LaCu₂Zn₂ in I4/mmm, +2% biaxial strain in the (110) plane by r2SCAN+D3(BJ) => density of states within about 0.2 eV of the Fermi energy 0.600 states/eV per atom, total energy per atom referenced to zero strain 1.658 meV atom⁻¹, average in-plane stress (σxx + σyy)/2 (tensile > 0) 0.736 GPa